Calculated properties

## monoclinic MnTiVSe₄ (space group Cm, monoclinic), temperature: 300 K
r²SCAN results
cubic-to-harmonic force ratio in percent at classical thermal displacements: 18
4ph percentage of the scattering rate of heat-carrying modes: 6
percentage of lattice thermal conductivity from wave-like tunnelling: 5